According to r²SCAN+D3(BJ), Mg6HgTe7 in R3m (on the lattice of Cd6HgTe7) has a hole effective mass (harmonic mean over directions) of 0.290 mₑ.
At the DFT (LDA) level, ordered HgSe0.4Te0.6 in C2 (under biaxial strain of +3% in the (001) plane, other dimensions fixed) shows a calculated E_g of 0.00 eV.